Simulation summary

Within r2SCAN, orthorhombic B2 Fe2 Ge1 [No. 65] is found to have a calculated bandgap of 0.00 eV.